DFT results

According to ωB97M(2)//PBE0-D3(BJ), the gas-phase reaction CH3C(O)CHCO → CH3C(CH)O + CO (remark: not checked against measurements; a ground state's spin is unsure) has a 298 K enthalpy of reaction of 317.2 kJ mol⁻¹.

According to ωB97M-V//ωB97X-D3(BJ), the abstraction WCl6(g) + SiH3(g) → WCl5(g) + SiH3Cl(g) (remark: this method missed its lab check on transition metals' reaction enthalpies; strong spin-orbit coupling is left out) has a H(products) − H(reactants) at 298 K of -270.7 kJ mol⁻¹, a ΔG of reaction at 100 °C and 1 bar of -279.9 kJ mol⁻¹, a ΔG of reaction at 200 °C and 1 bar of -282.1 kJ mol⁻¹, a ΔG of reaction at 300 °C and 1 bar of -284.2 kJ mol⁻¹ and a ΔG of reaction at 400 °C and 1 bar of -286.2 kJ mol⁻¹.

At the CCSD(T)//PBE0-D3(BJ) level, the gas-phase reaction BH2Et → BH + C2H6 (remark: not checked against measurements) shows a molar enthalpy of reaction, Δ_rH_m, at 298 K of 332.1 kJ mol⁻¹.

At the PBE0-D3(BJ)//ωB97X-D3(BJ) level, the gas-phase abstraction Ni(tmeda)Cl2 + SiH3 → Ni(tmeda)Cl + SiH3Cl (tmeda: tetramethylethylenediamine) (remark: the same calculation in ωB97M-V missed its lab check on transition metals' reaction enthalpies) shows a H(products) − H(reactants) at 298 K of -94.3 kJ mol⁻¹.

According to ωB97M(2)//PBE0-D3(BJ), the gas-phase reaction TaCl4(NEt2) → TaHCl4 + EtN=CHMe (remark: not checked against measurements) has a molar enthalpy of reaction, Δ_rH_m, at 298 K of 203.2 kJ mol⁻¹.

At the PBE0-D3(BJ)//ωB97X-D3(BJ) level, the gas-phase ligand exchange TaF5 + AlH3 → TaHF4 + AlH2F (remark: not checked against measurements) shows a H(products) − H(reactants) at 298 K of -14.9 kJ mol⁻¹.

At the PBE0-D3(BJ) level, the gas-phase reaction GeMe3(NiPr2) → GeMe3(NHiPr) + propene (remark: not checked against measurements) shows a molar enthalpy of reaction, Δ_rH_m, at 298 K of 66.0 kJ mol⁻¹ and an entropy change of the reaction at 298 K and 1 bar of 199 J/(mol K).

According to rev-vdW-DF2//PBE0-D3(BJ), the gas-phase reaction CH3N(CH3)CHCHN(CH3)CH3 → 2 CH3N(CH)CH3 (remark: not checked against measurements) has a 298 K enthalpy of reaction of 366.0 kJ mol⁻¹.

According to PBE0-D3(BJ), the gas-phase reaction Sb(NEt2)3 → Sb(NHEt)(NEt2)2 + C2H4 (remark: not checked against measurements) has a molar enthalpy of reaction, Δ_rH_m, at 298 K of 89.3 kJ mol⁻¹ and an entropy change of the reaction at 298 K and 1 bar of 172 J/(mol K).

According to r2SCAN-D4//ωB97X-D3(BJ), the gas-phase protolysis Ru(CH3)Cp(CO)2 + HI → RuCpI(CO)2 + CH4 (remark: the same calculation in ωB97M-V missed its lab check on transition metals' reaction enthalpies) has a H(products) − H(reactants) at 298 K of -141.2 kJ mol⁻¹.

At the rev-vdW-DF2//PBE0-D3(BJ) level, the gas-phase reaction PtO → Pt + O (remark: not checked against measurements; spin-orbit coupling is treated only roughly; a ground state's spin is unsure) shows a 298 K enthalpy of reaction of 449.1 kJ mol⁻¹.

At the r2SCAN-D4//PBE0-D3(BJ) level, the gas-phase reaction Zn(acac)2 + NH3 → Zn(NH2)(acac) + Hacac (acac: acetylacetonato) (remark: not checked against measurements) shows a molar enthalpy of reaction, Δ_rH_m, at 298 K of 112.8 kJ mol⁻¹.

According to r2SCAN-D4//ωB97X-D3(BJ), the gas-phase oxygen transfer CrO2Cl2 + CO → CrOCl2 + CO2 (remark: the same calculation in ωB97M-V missed its lab check on transition metals' reaction enthalpies) has a H(products) − H(reactants) at 298 K of -128.4 kJ mol⁻¹.

At the r2SCAN-D4//PBE0-D3(BJ) level, the gas-phase reaction ZrCl4 → ZrCl3 + Cl (remark: not checked against measurements) shows a 298 K enthalpy of reaction of 481.3 kJ mol⁻¹.

According to CCSD(T)//ωB97X-D3(BJ), the gas-phase silylation reaction B(CH3)3 + SiH4 → CH3B(CH3)SiH3 + CH4 (remark: not checked against measurements) has a H(products) − H(reactants) at 298 K of 26.4 kJ mol⁻¹.

According to r2SCAN-D4//PBE0-D3(BJ), the gas-phase reaction SiMe4 + NH3 → SiMe3(NH2) + CH4 has a molar enthalpy of reaction, Δ_rH_m, at 298 K of -57.2 kJ mol⁻¹.

According to PBE0-D3(BJ), the gas-phase reaction SiH2I2 → SiI2 + H2 has a molar enthalpy of reaction, Δ_rH_m, at 298 K of 142.9 kJ mol⁻¹ and an entropy change of the reaction at 298 K and 1 bar of 125 J/(mol K).

At the PBE0-D3(BJ)//ωB97X-D3(BJ) level, the gas-phase silylation Ru(acac)2(CO)2 + SiH4 → Ru(SiH3)(acac)(CO)2 + Hacac (Hacac: acetylacetone (enol), acac: acetylacetonate) (remark: not checked against measurements) shows a H(products) − H(reactants) at 298 K of -9.2 kJ mol⁻¹.

According to r2SCAN-D4//ωB97X-D3(BJ), the gas-phase reaction MoCl5 + cyclo[CH2SiH2CH2SiH2] → Mo(CH2SiH2CH2SiH2Cl)Cl4 (second reactant: a molecular model of a carbosilane ring of two Si; surface modeled: a low-k organosilicate) (remark: not checked against measurements) has a H(products) − H(reactants) at 298 K of -113.0 kJ mol⁻¹.

According to r2SCAN-D4//PBE0-D3(BJ), the gas-phase reaction SbH2Et → SbH + C2H6 (remark: not checked against measurements) has a molar enthalpy of reaction, Δ_rH_m, at 298 K of 59.7 kJ mol⁻¹.

At the ωB97M-V//ωB97X-D3(BJ) level, the gas-phase reaction Hf(CH3O)3Cp + Si(NH2)4 → Hf(NHSi(NH2)3)(CH3O)3 + CpH (second reactant: a molecular model of an amino group; surface modeled: silicon nitride) (remark: not checked against measurements; the new group bends back onto the metal, which a surface may not allow) shows a H(products) − H(reactants) at 298 K of 28.7 kJ mol⁻¹, a ΔG of reaction at 100 °C and 1 bar of 26.7 kJ mol⁻¹, a ΔG of reaction at 200 °C and 1 bar of 26.9 kJ mol⁻¹, a ΔG of reaction at 300 °C and 1 bar of 27.3 kJ mol⁻¹ and a ΔG of reaction at 400 °C and 1 bar of 27.8 kJ mol⁻¹.

At the PW6B95-D3(BJ)//ωB97X-D3(BJ) level, the gas-phase reaction HfCp2Cl2 + SiH3OSiOSiH3 → Hf(SiCl(OSiH3)2)Cp2Cl (second reactant: a molecular model of a twofold Si, which is a silylene; surface modeled: silica) (remark: not checked against measurements) shows a H(products) − H(reactants) at 298 K of -110.5 kJ mol⁻¹.

According to ωB97M-V//PBE0-D3(BJ) in PySCF, the gas-phase reaction POCl3 + NH3 → POCl2(NH2) + HCl (remark: not checked against measurements) has a molar enthalpy of reaction, Δ_rH_m, at 298 K of -28.1 kJ mol⁻¹.

According to r2SCAN+rVV10//PBE0-D3(BJ), the gas-phase reaction ZrBr3 → ZrBr2 + Br (remark: not checked against measurements; a ground state's spin is unsure) has a 298 K enthalpy of reaction of 447.6 kJ mol⁻¹.